harmonic transition-state theory on RPBE//rev-vdW-DF2 run on Ni(CH2CHCH2)2* → Ni(CH2CHCH2)* + CH2CHCH2* over Ni-terminated δ-Ni2Si (100) (b < a < c) finished: log10 of the forward rate constant in s⁻¹ (200 °C) = 11.8, log10 of the forward rate constant in s⁻¹ (300 °C) = 12.0, log10 of the forward rate constant in s⁻¹ (400 °C) = 12.2, log10 of the backward rate constant in s⁻¹ (300 °C, per site at unit coverages) = 5.7, log10 of the reaction probability per collision from the gas (300 °C) = 0.0
transition-state theory on HSE06-D3(BJ)//r²SCAN+rVV10 run on amorphous MoO3 with 4.1 OH per nm² (a model of molybdenum's native oxide), reaction O-[C6H11]* + HfCl4 → O-HfCl3* + [C6H11]Cl at a full inhibitor layer of 3-hexyne (bound by hexyne + H* → C6H11*; 2.7 per nm²), less one molecule per cell,, 1.46 nm² cell, gas at 10 Pa (remark: not checked against measurements; a structure isn't fully relaxed; from a constrained structure, not a true saddle; one patch of a glass that a learned potential made; with estimated vibrations) finished: log10 of the net rate per site in s⁻¹, ignoring competing reactions (150 °C) = -14.6, log10 of the net rate per site in s⁻¹, ignoring competing reactions (250 °C) = -12.0, log10 of the net rate per site in s⁻¹, ignoring competing reactions (350 °C) = -10.1
a collision-limit estimate on r²SCAN-D4//PBE0-D3(BJ) run on the gas-phase reaction Si(CF3)4 → Si(CF3)3 + CF3 (remark: not checked against measurements) finished: log10 of an upper bound on the high-pressure rate constant in s⁻¹ (200 °C) = -14.3, log10 of an upper bound on the high-pressure rate constant in s⁻¹ (300 °C) = -8.2, log10 of an upper bound on the high-pressure rate constant in s⁻¹ (400 °C) = -3.9
r²SCAN-D4//ωB97X-D3(BJ) run on loss of CO from MnI(CO)2 to give MnI(CO) in the gas phase (remark: not checked against measurements) finished: bond dissociation energy at 0 K = 0.90 eV
RPBE run on N(Si)2 dangling-bond defect near the interfaces of Si3N4 with the polar faces of Al0.25Ga0.75N, 5.2 Å into the amorphous Si3N4 from interface 1, the metal face, (0001), of Al0.25Ga0.75N against Si3N4, total charge 0, reaction: N• + H2 → N-H + H (remark: one path at one site in one model; not checked against measurements) finished: energy of the initial state relative to the neutral dangling bond alone and H2 in the gas = 0.74 eV, energy of the transition state relative to the neutral dangling bond alone and H2 in the gas = 1.29 eV, energy of the final state relative to the neutral dangling bond alone and H2 in the gas = 0.74 eV, reaction energy from separated reactants to separated products = 0.39 eV
rev-vdW-DF2 run on H2O(ad) + I(ad) → HI(ad) + OH(ad) on IrSi(011) (Si termination, b < a < c) (remark: not checked against measurements) finished: reaction energy (each species adsorbed separately) = 0.48 eV
r²SCAN ΔSCF on r²SCAN+rVV10 geometries run on GaN(0001), with H on three in four of the top Ga atoms, surface Ga atom (bonded to H and 3 N; level with the surface's top heavy atom; one of 9 alike) (remark: its lab check passed, but had no case like this; the slab has an unscreened polarization field; the slab's own field lowers the top's lines by roughly 0.2 eV against the substrate's) finished: core-level Ga 2p3/2 binding-energy shift (relative to the substrate's own line) = -0.33 eV, initial-state part of the Ga 2p3/2 shift (relative to the substrate's own line) = -0.45 eV
DFT-LDA run on wurtzite AlN with La on 33.3% of the cation sites, (0001) film at -3% biaxial strain, one quasi-random Al32La16N48 cell, single domain (remark: not checked against measurements) finished: piezoelectric constant e31 = -1.04 C/m², piezoelectric constant e15 = -0.95 C/m², piezoelectric constant e31,f of a clamped film = -1.33 C/m²
PBEsol ΔSCF on HSE06 geometries run on structural model 2 of SiO2 on (001)-oriented Si, Si atom (bonded to 2 O at 1.61 to 1.62 Å and 2 Si at 2.42 to 2.45 Å; 0.6 Å from the defect's centre; 1.3 Å into the Si from the interface) at a regular Si-Si bond with added Cl (charge -1; 1.1 Å into the Si from the interface) in a stack (remark: atoms' shifts narrowly missed their lab check; one small model of the interface; the passivant doesn't stay bonded at the defect; the frozen core made Si's shifts 12% too large in test molecules) finished: core-level Si 2p binding-energy shift (relative to the mean line inside the Si without the defect) = 1.18 eV, initial-state part of the Si 2p shift (relative to the mean line inside the Si without the defect) = 0.52 eV, final-state (screening) part of the Si 2p shift (relative to the mean line inside the Si without the defect) = 0.66 eV
TASK run on interstitial H near the interface of Al2O3 on GaN(0001), 5.1 Å into the GaN from interface 2, the N face, (000-1), of GaN against Al2O3, bonded to 1 N at charge +1, bonded to 3 Ga at charge -1 (remark: one site in one model; the same calculation in HSE06 missed its lab check) finished: effective correlation energy U (charge 0) = -2.04 eV
B3LYP-D4/C-PCM run on first transition state in the aqueous cleavage of the Sn-O bond of Sn(CH3)(OH)2-OSn(OH)2CH3 (a cluster model of a tin-oxo resist) by HBr, 3 further explicit waters, etchant at 1 mol/L, its parts already together, a path on which the metal first binds the new group; at this point: Sn-Br forms finished: Sn-O distance (bond to the leaving group) = 2.075 Å, magnitude of the imaginary frequency = 54 cm-1, Sn-Br distance (forming bond) = 3.518 Å, angle between the forming bond and the bond to the leaving group = 135 degrees
PBEsol + Landauer transport run on Co at the Σ27 (115)[1-10] symmetric tilt grain boundary in fcc Cu, substituting for Cu, 1.0 solute atoms per nm² (remark: the same calculation in r2SCAN missed its lab check on pure metals' clean boundaries; may depend on the cell's size; the solute hardly binds there; the solute's site lies off the boundary plane; what a magnetic solute adds depends strongly on the functional; may not be converged; the boundary changed form in its last relaxation) finished: specific resistance added to the clean boundary's = 0.091 fΩ m², specific resistance = 0.212 fΩ m², mean electron reflection probability = 19.4 %, Landauer conductance per area = 0.9131 ×10¹⁵ S/m²